[r²SCAN on HSE06 geometries] α-quartz GeO2, Al at the Ge position, charge +1, spin 1, about C2 symmetry, nucleus: Ge with 4 O at 1.71 to 1.86 Å, 1.86 Å from the atom with the most spin, mean of 2 alike: CQ(⁷³Ge) = -49.8 MHz, ∫(ρ↑ − ρ↓) dV over the atom's Voronoi cell = -0.013 electrons
[PBEsol on HSE06 geometries] 4H-SiC (P63mc), Ge on Si's site next to O on C's site, 4H polytype, charge +1, spin 1/2, on the hexagonal site of C and the quasi-cubic site of Si, about Cs symmetry, nucleus: Ge with 3 C at 1.93 Å, part of the defect and with the most spin: CQ(⁷³Ge) = -41.1 MHz, ∫(ρ↑ − ρ↓) dV over the atom's Voronoi cell = 0.359 electrons
[DD-PBE0 on HSE06 geometries] cubic Y2O3 (Ia-3), F on O's site next to Ge on Y's site, charge -1, spin 1/2, on the Y site with 6 O at a mean 2.28 Å, about C1 symmetry, nucleus: Ge with 2 O at 1.89 to 1.92 Å, part of the defect and with the most spin: CQ(⁷³Ge) = -44.6 MHz, ∫(ρ↑ − ρ↓) dV over the atom's Voronoi cell = 0.542 electrons
[r²SCAN on HSE06 geometries] baddeleyite (ZrO2), Ge–Ta complex (Ge_Zr–Ta_Zr), charge 0, spin 1/2, about C1 symmetry, nucleus: Ge with 3 O at 1.84 to 1.86 Å, part of the defect and with the most spin (remark: this charge is never the stable one): CQ(⁷³Ge) = 31.2 MHz, ∫(ρ↑ − ρ↓) dV over the atom's Voronoi cell = 0.474 electrons
[PBEsol on HSE06 geometries] HfSiO4 (I41/amd, no. 141), Ge at the Hf position, charge +1, spin 1/2, about C1 symmetry, nucleus: Ge with 6 O at 1.89 to 2.01 Å, part of the defect, 2.91 Å from the atom with the most spin (remark: the sign means little, as η is near 1): CQ(⁷³Ge) = -23.1 MHz
[r²SCAN on HSE06 geometries] hexagonal La2O3 (P-3m1, no. 164), Ge–Si complex (Ge_La–Si_La), charge +1, spin 1/2, about C1 symmetry, nucleus: Ge with 3 O at 1.80 to 1.87 Å, part of the defect and with the most spin (remark: this charge is never the stable one): CQ(⁷³Ge) = -26.7 MHz, ∫(ρ↑ − ρ↓) dV over the atom's Voronoi cell = 0.480 electrons
[r²SCAN on HSE06 geometries] alpha-Al2O3, Ge–Y complex (Ge_Al–Y_Al), charge 0, spin 1/2, about C3 symmetry, nucleus: Ge with 6 O at 1.98 to 2.12 Å, part of the defect and with the most spin (remark: this charge is never the stable one): CQ(⁷³Ge) = -7.87 MHz, ∫(ρ↑ − ρ↓) dV over the atom's Voronoi cell = 0.389 electrons
[PBEsol on HSE06 geometries] wurtzite AlN (P63mc), Ge on Al's site next to Zr on Al's site, charge -1, spin 1/2, about Cs symmetry, nucleus: Ge with 3 N at 1.98 to 2.00 Å and 1 Zr at 2.60 Å, part of the defect, 2.6 Å from the atom with the most spin: CQ(⁷³Ge) = 57.4 MHz, ∫(ρ↑ − ρ↓) dV over the atom's Voronoi cell = 0.133 electrons